Relaxed structures from a DFT study of B on C's site at the Si core of the 90° Shockley partial in SiC (F-43m)

They can include metastable forms and reference structures, such as a clean host or a free molecule. Learned potentials proposed many of the starting structures, and made any amorphous part.

The defect in the dipole's cell (BC287Si288, charge +1), relaxed in r2SCAN:
576
Lattice="15.0888 -15.1411 0.0158 16.9147 15.1411 -0.0209 0 0 12.3218" pbc="T T T"
C 8.447 -7.893 0.019
Si 15.607 -7.253 0.006
C 15.645 -5.362 0.007
C 20.928 -5.382 0.008
Si 22.701 -4.784 0.024
Si 6.605 -4.707 0.007
Si 12.091 -4.717 0.004
Si 17.433 -4.734 0.005
C 22.753 -2.901 0.025
C 27.845 -2.915 0.005
C 6.526 -2.809 0.033
C 12.201 -2.819 0.007
C 17.538 -2.845 0.004
Si 2.876 -2.207 0.003
Si 14.036 -2.199 0.007
C 2.655 -0.307 0.003
C 14.286 -0.312 0.007
Si 6.06 0.385 0.024
C 16.277 2.212 0.001
C 27.27 2.157 0.002
C 11.078 2.359 0.005
Si 18.082 2.843 -0.004
Si 12.836 2.909 0.009
C 18.154 4.733 0.001
C 23.55 4.678 0.027
C 12.87 4.771 0.01
Si 25.354 5.325 0.004
Si 9.349 5.402 0
Si 14.636 5.383 0.006
Si 19.952 5.354 0.004
C 9.342 7.249 0.002
C 14.638 7.259 0.007
C 19.967 7.252 0
Si 11.107 7.859 0.023
Si 16.404 7.89 0
Si 21.758 7.884 0.002
C 11.082 9.718 0.049
C 16.364 9.777 -0.006
C 21.732 9.788 -0.008
Si 12.829 10.358 0.005
Si 18.129 10.409 -0.011
C 18.029 12.303 -0.017
Si 10.928 0.517 0.141
Si 23.545 2.754 0.064
Si 24.523 -2.322 0.17
C 25.056 -0.5 0.604
Si 8.812 0.514 1.226
C 26.591 -0.493 1.313
C 13.056 -12.935 1.54
Si 14.815 -12.294 1.543
C 14.741 -10.405 1.544
C 20.033 -10.363 1.531
Si 11.132 -9.805 1.55
Si 16.505 -9.768 1.544
C 11.133 -7.888 1.547
C 16.493 -7.883 1.544
C 21.777 -7.877 1.542
Si 12.93 -7.254 1.548
Si 18.262 -7.25 1.544
C 18.294 -5.37 1.545
C 7.553 -5.304 1.547
Si 20.068 -4.752 1.548
Si 9.369 -4.673 1.513
Si 14.773 -4.729 1.549
C 20.15 -2.87 1.542
C 9.414 -2.738 1.462
Si 11.337 -2.159 1.532
Si 16.698 -2.205 1.543
C 22.17 -0.383 1.49
C 16.931 -0.318 1.53
Si 18.76 0.311 1.501
Si 30.176 0.313 1.501
C 3.265 2.231 1.525
C 13.649 2.222 1.547
C 18.96 2.198 1.53
C 8.457 2.325 1.486
Si 26.271 2.725 1.55
Si 20.796 2.804 1.534
Si 4.98 2.914 1.522
Si 15.43 2.853 1.545
Si 10.211 2.96 1.541
C 15.497 4.738 1.545
C 20.847 4.708 1.542
C 26.247 4.661 1.538
C 10.223 4.802 1.546
Si 6.696 5.413 1.518
Si 17.278 5.369 1.542
C 22.669 7.25 1.547
C 17.291 7.26 1.54
Si 13.751 7.877 1.549
Si 19.073 7.89 1.538
C 13.714 9.752 1.548
C 19.042 9.787 1.533
Si 15.463 10.396 1.535
Si 20.823 10.427 1.53
C 15.369 12.283 1.52
Si 17.108 12.928 1.517
C 16.899 14.822 1.5
Si 23.548 -7.286 1.555
Si 7.548 -7.239 1.557
C 12.968 -5.351 1.55
C 23.543 -5.442 1.561
Si 25.292 -4.834 1.627
C 3.825 -2.814 1.551
C 14.88 -2.835 1.552
Si 21.924 -2.272 1.555
Si 26.964 -2.328 1.553
Si 5.613 -2.156 1.567
C 5.338 -0.258 1.594
C 11.745 -0.296 1.595
Si 3.485 0.346 1.554
Si 13.5 0.333 1.563
Si 22.656 5.326 1.565
Si 11.995 5.389 1.551
C 11.99 7.248 1.56
C 25.262 -2.993 1.715
C 24.385 2.105 1.655
Si 23.92 0.232 1.868
C 9.103 -0.28 2.917
Si 8.596 -2.117 3.032
C 29.281 -0.336 3.001
Si 21.34 0.268 3.02
Si 27.402 0.264 2.958
Si 7.578 2.958 3.03
C 7.581 4.807 3.049
C 15.716 -12.926 3.081
Si 17.461 -12.283 3.085
C 12.053 -10.422 3.086
C 17.396 -10.4 3.083
Si 13.834 -9.781 3.084
Si 19.147 -9.754 3.081
C 8.445 -7.889 3.094
C 13.825 -7.886 3.086
C 19.133 -7.886 3.084
Si 15.608 -7.255 3.085
Si 20.895 -7.268 3.084
Si 10.237 -7.235 3.085
C 15.647 -5.365 3.087
C 20.904 -5.415 3.088
C 10.259 -5.305 3.075
Si 22.67 -4.843 3.094
Si 12.081 -4.706 3.09
Si 17.433 -4.736 3.086
Si 6.655 -4.646 3.09
C 22.676 -3.019 3.091
C 27.846 -2.902 3.1
C 12.164 -2.803 3.102
C 17.536 -2.848 3.084
C 6.647 -2.669 3.085
Si 2.863 -2.204 3.079
Si 14.024 -2.193 3.095
Si 19.326 -2.224 3.08
C 2.619 -0.308 3.066
C 14.287 -0.307 3.117
C 19.543 -0.336 3.059
Si 0.819 0.323 3.058
Si 16.102 0.324 3.089
Si 10.871 0.35 3.108
C 11.019 2.24 3.069
C 16.284 2.212 3.082
C 21.658 2.155 3.096
C 27.246 2.161 3.061
C 5.827 2.353 3.063
Si 18.089 2.841 3.075
Si 29.033 2.819 3.055
Si 12.796 2.859 3.083
C 12.848 4.738 3.088
C 18.159 4.734 3.079
C 23.547 4.679 3.127
Si 25.354 5.323 3.084
Si 9.345 5.408 3.081
Si 14.622 5.366 3.085
Si 19.959 5.357 3.082
C 14.629 7.246 3.086
C 9.339 7.257 3.086
C 19.978 7.263 3.078
Si 11.109 7.852 3.105
Si 16.398 7.883 3.08
Si 21.774 7.902 3.083
C 11.091 9.702 3.13
C 16.359 9.77 3.075
C 21.763 9.828 3.072
Si 12.827 10.36 3.094
Si 18.124 10.404 3.07
C 18.022 12.295 3.058
Si 14.462 12.916 3.051
Si 6.013 0.502 3.2
Si 23.534 2.756 3.184
Si 24.356 -2.346 3.268
C 23.844 -0.514 3.731
Si 8.102 0.514 4.26
C 22.304 -0.503 4.405
C 26.735 -0.381 4.544
C 13.039 -12.938 4.617
Si 14.805 -12.298 4.62
C 14.736 -10.408 4.625
C 20.03 -10.361 4.629
Si 11.15 -9.782 4.627
Si 16.502 -9.771 4.623
C 11.142 -7.873 4.623
C 16.49 -7.886 4.626
C 21.779 -7.877 4.625
Si 18.259 -7.254 4.625
Si 23.548 -7.278 4.641
Si 7.546 -7.24 4.634
Si 12.935 -7.248 4.625
C 12.973 -5.35 4.625
C 18.289 -5.377 4.627
C 23.544 -5.426 4.647
C 7.551 -5.308 4.627
Si 20.062 -4.767 4.627
Si 9.363 -4.669 4.627
Si 14.775 -4.729 4.627
C 20.136 -2.894 4.624
C 3.801 -2.834 4.612
C 14.885 -2.839 4.628
C 9.4 -2.734 4.628
Si 21.907 -2.328 4.613
Si 26.959 -2.272 4.63
Si 5.573 -2.159 4.608
Si 16.698 -2.206 4.625
C 5.152 -0.286 4.647
C 16.93 -0.319 4.626
Si 3.408 0.334 4.622
Si 18.739 0.314 4.606
Si 30.148 0.309 4.562
C 3.253 2.23 4.612
C 13.636 2.222 4.627
C 18.947 2.203 4.619
C 8.441 2.322 4.556
Si 15.425 2.848 4.621
Si 20.776 2.818 4.621
Si 26.341 2.804 4.634
Si 4.974 2.916 4.608
Si 10.197 2.908 4.604
C 15.493 4.735 4.624
C 20.84 4.718 4.627
C 26.283 4.706 4.618
C 10.217 4.77 4.614
Si 22.649 5.338 4.648
Si 6.697 5.409 4.597
Si 11.987 5.375 4.629
Si 17.277 5.365 4.62
C 11.987 7.237 4.64
C 17.289 7.254 4.619
C 22.665 7.256 4.628
Si 13.749 7.869 4.628
Si 19.071 7.884 4.619
C 13.714 9.742 4.627
C 19.035 9.778 4.61
Si 15.46 10.395 4.613
Si 20.814 10.416 4.61
C 15.364 12.285 4.596
Si 17.101 12.928 4.592
C 16.882 14.823 4.568
Si 25.301 -4.823 4.685
C 25.277 -2.973 4.74
Si 11.292 -2.159 4.659
C 11.57 -0.269 4.707
Si 13.434 0.342 4.656
C 24.559 2.14 4.739
Si 24.989 0.259 4.952
C 7.804 -0.279 5.975
Si 21.513 0.259 6.049
C 6.516 -2.81 6.123
Si 8.311 -2.145 6.106
C 19.631 -0.34 6.105
C 29.362 -0.34 6.12
Si 0.793 0.322 6.147
Si 27.567 0.263 6.078
Si 6.027 0.366 6.128
C 21.69 2.155 6.138
C 5.877 2.259 6.128
Si 7.588 2.946 6.097
C 7.58 4.795 6.131
Si 9.346 5.396 6.149
Si 18.123 10.404 6.15
C 18.016 12.295 6.133
Si 14.469 12.907 6.139
C 15.708 -12.926 6.163
Si 17.452 -12.278 6.158
C 12.056 -10.415 6.169
C 17.396 -10.395 6.165
Si 13.835 -9.777 6.167
Si 19.147 -9.744 6.162
C 8.447 -7.894 6.171
C 13.824 -7.882 6.167
C 19.14 -7.873 6.168
Si 15.607 -7.253 6.167
Si 20.908 -7.255 6.167
Si 10.24 -7.242 6.165
C 15.645 -5.363 6.169
C 20.929 -5.384 6.171
C 10.272 -5.324 6.155
Si 22.701 -4.785 6.186
Si 6.602 -4.705 6.167
Si 12.089 -4.716 6.166
Si 17.433 -4.734 6.167
C 22.753 -2.901 6.186
C 27.844 -2.916 6.166
C 12.197 -2.819 6.167
C 17.538 -2.846 6.165
Si 2.856 -2.211 6.156
Si 14.032 -2.2 6.169
Si 19.337 -2.222 6.156
C 2.593 -0.314 6.16
C 14.276 -0.313 6.178
Si 16.087 0.323 6.16
C 16.275 2.21 6.163
C 27.27 2.156 6.163
C 11.069 2.344 6.16
Si 18.08 2.842 6.158
Si 23.545 2.754 6.224
Si 29.043 2.83 6.15
Si 12.826 2.901 6.164
C 18.152 4.731 6.162
C 23.55 4.678 6.187
C 12.865 4.765 6.17
Si 25.354 5.325 6.161
Si 14.631 5.379 6.165
Si 19.951 5.352 6.165
C 9.341 7.245 6.16
C 19.966 7.25 6.161
C 14.634 7.255 6.167
Si 11.106 7.857 6.182
Si 16.4 7.886 6.16
Si 21.757 7.883 6.166
C 11.081 9.717 6.209
C 16.359 9.772 6.154
C 21.729 9.785 6.153
Si 12.827 10.357 6.166
Si 24.523 -2.323 6.331
Si 10.9 0.501 6.302
C 25.057 -0.5 6.765
Si 8.787 0.529 7.321
C 26.591 -0.494 7.475
C 9.43 -2.706 7.62
C 8.457 2.334 7.623
Si 4.987 2.9 7.648
C 13.054 -12.935 7.703
Si 14.812 -12.293 7.704
C 14.74 -10.405 7.706
C 20.038 -10.379 7.696
Si 11.13 -9.804 7.71
Si 16.504 -9.767 7.704
C 11.131 -7.886 7.707
C 16.492 -7.883 7.706
C 21.779 -7.89 7.706
Si 12.928 -7.253 7.709
Si 18.262 -7.251 7.707
Si 23.548 -7.291 7.714
Si 7.549 -7.241 7.71
C 12.966 -5.351 7.711
C 18.293 -5.371 7.707
C 23.542 -5.446 7.722
C 7.557 -5.327 7.69
Si 20.068 -4.754 7.709
Si 9.36 -4.658 7.674
Si 14.772 -4.73 7.71
C 20.15 -2.871 7.703
C 3.79 -2.824 7.689
C 14.879 -2.836 7.713
Si 21.925 -2.272 7.716
Si 26.965 -2.329 7.714
Si 5.581 -2.182 7.688
Si 11.328 -2.163 7.692
Si 16.697 -2.206 7.704
C 22.171 -0.383 7.65
C 5.269 -0.269 7.684
C 16.932 -0.319 7.691
Si 13.484 0.334 7.733
Si 18.76 0.31 7.661
Si 30.171 0.312 7.667
Si 3.418 0.352 7.679
C 3.261 2.236 7.684
C 13.641 2.222 7.708
C 18.959 2.197 7.691
Si 26.27 2.726 7.71
Si 20.796 2.803 7.694
Si 15.426 2.851 7.705
Si 10.208 2.965 7.683
C 15.493 4.736 7.705
C 20.846 4.705 7.703
C 26.246 4.663 7.697
C 10.221 4.804 7.702
Si 22.655 5.325 7.726
Si 6.702 5.397 7.674
Si 11.994 5.389 7.708
Si 17.275 5.367 7.702
C 11.989 7.247 7.719
C 22.667 7.245 7.707
C 17.287 7.256 7.701
Si 13.75 7.876 7.709
Si 19.069 7.885 7.7
C 13.713 9.751 7.709
C 19.034 9.78 7.692
Si 15.462 10.395 7.695
Si 20.816 10.418 7.694
C 15.368 12.281 7.681
Si 17.106 12.927 7.677
C 16.889 14.822 7.671
Si 25.292 -4.836 7.787
C 11.712 -0.293 7.769
C 24.385 2.105 7.816
C 25.263 -2.994 7.876
Si 23.92 0.232 8.029
C 8.954 -0.218 9.118
Si 27.401 0.265 9.121
C 15.719 -12.924 9.243
Si 17.46 -12.274 9.242
C 12.052 -10.422 9.247
C 17.397 -10.398 9.244
Si 13.833 -9.781 9.246
Si 19.15 -9.761 9.241
C 13.824 -7.886 9.247
C 19.135 -7.892 9.245
Si 15.607 -7.255 9.246
Si 20.897 -7.274 9.245
Si 10.233 -7.232 9.244
C 15.646 -5.366 9.247
C 20.905 -5.419 9.249
C 10.256 -5.3 9.234
Si 6.653 -4.667 9.246
Si 17.432 -4.735 9.246
C 17.535 -2.849 9.244
B 6.659 -2.668 9.237
Si 2.869 -2.21 9.239
Si 19.326 -2.224 9.24
Si 8.576 -2.116 9.199
C 2.633 -0.303 9.234
C 19.545 -0.337 9.219
C 29.279 -0.336 9.167
Si 0.817 0.325 9.224
Si 16.103 0.324 9.249
Si 21.341 0.268 9.18
Si 5.797 0.478 9.229
C 16.282 2.211 9.242
C 27.245 2.162 9.223
C 5.858 2.294 9.217
C 11.013 2.265 9.231
Si 18.087 2.839 9.236
Si 29.032 2.82 9.217
Si 7.609 2.926 9.171
Si 12.801 2.87 9.242
C 12.848 4.744 9.249
C 18.156 4.731 9.24
C 7.584 4.776 9.218
Si 25.353 5.325 9.245
Si 9.346 5.404 9.238
Si 14.624 5.369 9.245
Si 19.955 5.353 9.243
C 14.629 7.247 9.247
C 9.336 7.251 9.247
C 19.971 7.253 9.239
Si 16.398 7.884 9.241
Si 21.765 7.894 9.243
C 16.359 9.771 9.236
C 21.748 9.8 9.231
Si 18.124 10.404 9.23
C 18.024 12.298 9.22
Si 14.464 12.916 9.213
C 8.443 -7.891 9.254
Si 22.67 -4.845 9.255
Si 12.079 -4.705 9.251
C 22.676 -3.02 9.251
C 27.848 -2.903 9.262
C 12.166 -2.803 9.262
Si 14.023 -2.195 9.256
C 14.287 -0.308 9.276
Si 10.86 0.396 9.264
C 21.658 2.154 9.257
Si 23.534 2.756 9.345
C 23.547 4.678 9.288
Si 11.109 7.851 9.265
C 11.09 9.7 9.291
Si 12.827 10.36 9.255
Si 24.356 -2.347 9.428
C 23.844 -0.515 9.892
C 22.304 -0.503 10.566
C 26.733 -0.381 10.706
Si 30.152 0.31 10.726
Si 8.407 0.531 10.673
C 16.893 14.825 10.736
C 13.042 -12.938 10.778
Si 14.808 -12.297 10.782
C 14.736 -10.408 10.786
C 20.041 -10.375 10.784
Si 11.149 -9.781 10.788
Si 16.502 -9.77 10.786
C 11.141 -7.873 10.783
C 16.49 -7.886 10.787
C 21.781 -7.883 10.785
Si 18.259 -7.255 10.784
Si 23.548 -7.279 10.803
Si 7.548 -7.243 10.801
Si 12.934 -7.248 10.786
C 12.972 -5.351 10.785
C 18.288 -5.377 10.787
C 23.545 -5.428 10.808
C 7.557 -5.33 10.802
Si 20.061 -4.767 10.786
Si 25.301 -4.824 10.846
Si 9.36 -4.669 10.787
Si 14.775 -4.73 10.787
C 20.136 -2.894 10.784
C 3.796 -2.822 10.791
C 14.886 -2.84 10.789
C 9.427 -2.725 10.796
Si 21.907 -2.329 10.773
Si 26.959 -2.271 10.791
Si 5.586 -2.181 10.789
Si 11.296 -2.165 10.82
Si 16.699 -2.206 10.785
C 5.27 -0.261 10.797
C 16.934 -0.319 10.784
Si 13.442 0.347 10.81
Si 18.741 0.314 10.765
Si 3.425 0.363 10.778
C 3.266 2.241 10.769
C 13.635 2.227 10.787
C 18.947 2.203 10.779
C 8.451 2.328 10.753
Si 20.776 2.817 10.782
Si 26.34 2.806 10.796
Si 4.993 2.905 10.789
Si 10.228 2.94 10.778
Si 15.428 2.851 10.782
C 15.494 4.737 10.785
C 20.839 4.716 10.787
C 26.281 4.708 10.781
C 10.218 4.785 10.779
Si 22.648 5.337 10.808
Si 6.704 5.402 10.762
Si 11.994 5.384 10.793
Si 17.278 5.366 10.781
C 11.988 7.242 10.802
C 17.289 7.256 10.781
C 22.664 7.252 10.789
Si 13.751 7.872 10.789
Si 19.072 7.885 10.778
C 13.717 9.744 10.789
C 19.037 9.782 10.771
Si 15.463 10.398 10.775
Si 20.82 10.418 10.766
C 15.37 12.288 10.76
Si 17.11 12.93 10.757
C 25.277 -2.974 10.901
C 11.558 -0.262 10.851
C 24.559 2.14 10.901
Si 24.988 0.259 11.113
C 7.821 -0.297 12.197
Si 21.513 0.259 12.21
Si 27.567 0.264 12.239
C 15.717 -12.925 12.321
Si 17.46 -12.278 12.329
C 12.056 -10.415 12.329
C 17.399 -10.396 12.324
Si 13.836 -9.777 12.328
Si 19.15 -9.743 12.322
C 13.824 -7.882 12.328
C 19.141 -7.873 12.323
Si 20.908 -7.252 12.326
Si 10.241 -7.245 12.326
C 10.275 -5.33 12.315
Si 8.325 -2.176 12.272
Si 19.337 -2.221 12.316
C 19.631 -0.34 12.265
C 29.362 -0.339 12.28
Si 0.819 0.326 12.307
Si 16.093 0.324 12.316
C 21.69 2.156 12.299
C 5.886 2.267 12.312
Si 29.044 2.831 12.311
Si 7.591 2.959 12.304
C 7.584 4.8 12.3
Si 14.47 12.908 12.3
